Calculated properties

When Li on Sr's site in SrIn2S4 [Fddd] (site 8b at 0.12 0.12 0.62) is calculated with r2SCAN+rVV10 with HSE06 band edges (remark: further charges may be stable), the zero phonon line (electron capture at charge 0) is 2.53 eV, the relaxation energy (electron capture at charge 0) is 0.64 eV, the mean phonon energy (electron capture at charge 0) is 22 meV, the lower bound on the Huang Rhys factor (electron capture at charge 0) is 29.3, the classical barrier to nonradiative capture (electron capture at charge 0) is 1.39 eV and the emission peak if radiative (electron capture at charge 0) is 1.89 eV.